First-principles data

[ωB97M-V//ωB97X-D3(BJ)] product complex for the gas-phase ligand-exchange reaction HfHCl3 + SiH4 → HfH2Cl2 + SiH3Cl, in the singlet electronic state (remark: not checked against measurements): H − H(separated reactants) at 298 K = 89.4 kJ/mol
[PBE0-D3(BJ)//ωB97X-D3(BJ) (ωB97X-V for some structures)] product complex for the gas-phase ligand-exchange reaction WH2(O)F2 + AlH3 → WH3(O)F + AlH2F, in the singlet electronic state (remark: not checked against measurements): H − H(separated reactants) at 298 K = -239.3 kJ/mol
[PBE0-D3(BJ)//ωB97X-D3(BJ)] prereaction complex for the ligand exchange TaHCl4(g) + AlH3(g) → TaH2Cl3(g) + AlH2Cl(g), in the singlet electronic state (remark: not checked against measurements): H − H(separated reactants) at 298 K = -124.8 kJ/mol
[PBE0-D3(BJ)//ωB97X-D3(BJ)] product complex of the gas-phase ligand exchange Ru(CH2CHCH2)2(cod) + SiH2Cl2 → Ru(CH2CHCH2)(cod)Cl + SiH2ClCH2CHCH2, singlet; cod: 1,5-cyclooctadiene (remark: not checked against measurements): H − H(separated reactants) at 298 K = 8.1 kJ/mol
[ωB97M-V//ωB97X-D3(BJ)] reactant complex of the gas-phase oxidative addition Ir(hfac)(CO) + SiH2Cl2 → IrH(SiHCl2)(hfac)(CO), singlet; hfac: hexafluoroacetylacetonate (remark: not checked against measurements): H − H(separated reactants) at 298 K = -124.8 kJ/mol
[ωB97M-V//ωB97X-D3(BJ)] the reactant complex of the gas-phase protolysis MoOCl4 + PH3 → MoO(PH2)Cl3 + HCl, singlet (remark: not checked against measurements): H − H(separated reactants) at 298 K = -34.0 kJ/mol
[ωB97M-V//ωB97X-D3(BJ)] pre-reaction complex of the gas-phase protolysis HfCl4 + CH3SH → Hf(CH3S)Cl3 + HCl, in the singlet electronic state (remark: not checked against measurements): H − H(separated reactants) at 298 K = -57.2 kJ/mol
[PBE0-D3(BJ)//ωB97X-D3(BJ)] pre-reaction complex of the gas-phase protolysis RhCl(CO)2 + PH3 → Rh(PH2)(CO)2 + HCl, in the singlet electronic state (remark: not checked against measurements): H − H(separated reactants) at 298 K = -147.1 kJ/mol
[r2SCAN-D4//ωB97X-D3(BJ)] reactant complex of the gas-phase reaction Mo(cyclo[CH2CHCHCHCHCHCH])(CO)2 + Si(OH)(OSiH3)3 → MoH(OSi(OSiH3)3)(cyclo[CH2CHCHCHCHCHCH])(CO)2, singlet; second reactant: a molecular model of a lone silanol; surface modeled: silica (remark: not checked against measurements): H − H(separated reactants) at 298 K = -132.1 kJ/mol
[r2SCAN-D4//ωB97X-D3(BJ)] post-reactive complex in the gas-phase reaction of WOCl3F with HCl to give WOCl4 and HF, in the singlet electronic state (remark: not checked against measurements): H − H(separated reactants) at 298 K = -2.2 kJ/mol
[ωB97M-V//ωB97X-D3(BJ)] product complex for the gas-phase ligand-exchange reaction SnCl2 + BBr3 → SnBrCl + BBr2Cl, in the singlet electronic state (remark: not checked against measurements): H − H(separated reactants) at 298 K = -47.4 kJ/mol
[r2SCAN-D4//ωB97X-D3(BJ)] pre-reaction complex of the gas-phase protolysis Ta(OH)2Br3 + H2O → Ta(OH)3Br2 + HBr, in the singlet electronic state (remark: not checked against measurements): H − H(separated reactants) at 298 K = -67.1 kJ/mol
[PW6B95-D3(BJ)//ωB97X-D3(BJ)] product complex of the gas-phase ligand exchange RhF6 + SiH3N(CH3)2 → Rh(N(CH3)2)F5 + SiH3F, total spin 3/2 (remark: not checked against measurements): H − H(separated reactants) at 298 K = -364.1 kJ/mol
[ωB97M-V//ωB97X-D3(BJ)] pre-reaction complex of the gas-phase protolysis Si(OCH3)4 + HCOOH → Si(OCH3)3(OCHO) + CH3OH, in the singlet electronic state (remark: not checked against measurements): H − H(separated reactants) at 298 K = -35.8 kJ/mol
[PW6B95-D3(BJ)//ωB97X-D3(BJ)] the reactant complex of the gas-phase protolysis MoO(CH3O)3Cl + CH3OH → MoO(CH3O)4 + HCl, singlet (remark: not checked against measurements): H − H(separated reactants) at 298 K = -50.5 kJ/mol
[PW6B95-D3(BJ)//ωB97X-D3(BJ)] product complex of the gas-phase ligand exchange SiH3N(CH3)2 + Ga(CH3)3 → SiH2(CH3)(N(CH3)2) + GaH(CH3)2, in the singlet electronic state (remark: not checked against measurements): H − H(separated reactants) at 298 K = -87.4 kJ/mol
[ωB97M-V//ωB97X-D3(BJ)] reactant complex of the gas-phase ligand exchange Ni(acac)2 + SiH(CH3)3 → NiH(acac) + Si(CH3)3(OC(CH3)(CHC(CH3)(O))), triplet; acac: acetylacetonate (remark: not checked against measurements; a ground state's spin is unsure): H − H(separated reactants) at 298 K = -29.5 kJ/mol
[PBE0-D3(BJ)//ωB97X-D3(BJ)] prereaction complex for the ligand exchange PtF6(g) + Ga(CH3)3(g) → Pt(CH3)F5(g) + Ga(CH3)2F(g), in the S = 1 spin state (remark: not checked against measurements; strong spin-orbit coupling is left out): H − H(separated reactants) at 298 K = -289.7 kJ/mol
[ωB97M-V//ωB97X-D3(BJ)] reactant complex of the gas-phase oxidative addition Pt(acac)2 + CH3OH → PtH(CH3O)(acac)2, singlet; acac: acetylacetonate (remark: not checked against measurements): H − H(separated reactants) at 298 K = -29.4 kJ/mol
[PBE0-D3(BJ)//ωB97X-D3(BJ)] reactant complex of the gas-phase protolysis Al(CH3CH(CH3)O)(CH3)(NH2) + NH3 → Al(CH3CH(CH3)O)(NH2)2 + CH4, in the singlet electronic state (remark: not checked against measurements): H − H(separated reactants) at 298 K = -95.5 kJ/mol
[ωB97M-V//ωB97X-D3(BJ)] intermediate in the gas-phase ligand-exchange reaction ZrF4 + Al(N(CH3)2)3 → Zr(N(CH3)2)F3 + Al(N(CH3)2)2F, 2S+1 = 1, both reactant-side and product-side bonds present (remark: not checked against measurements): H − H(separated reactants) at 298 K = -209.5 kJ/mol
[PBE0-D3(BJ)//ωB97X-D3(BJ)] product complex of the gas-phase ligand exchange Pt(MeCp)(CH3)3 + Al(C2H5)3 → Pt(C2H5)(MeCp)(CH3)2 + Al(C2H5)2(CH3), in the singlet electronic state (remark: not checked against measurements): H − H(separated reactants) at 298 K = -34.3 kJ/mol
[r2SCAN-D4//ωB97X-D3(BJ) (ωB97X-V for some structures)] reactant complex for protolysis of Ni(acac)2 by (CH3)3CNH2 in the gas phase, releasing Hacac and leaving Ni((CH3)3CNH)(acac), triplet; Hacac: acetylacetone (enol), acac: acetylacetonate (remark: not checked against measurements; a ground state's spin is unsure): H − H(separated reactants) at 298 K = -93.6 kJ/mol
[PBE0-D3(BJ)//ωB97X-D3(BJ)] the reactant complex of the gas-phase protolysis RuCl4 + (CH3)3CNH2 → Ru((CH3)3CNH)Cl3 + HCl, singlet (remark: not checked against measurements; a ground state's spin is unsure; spin-contaminated): H − H(separated reactants) at 298 K = -114.3 kJ/mol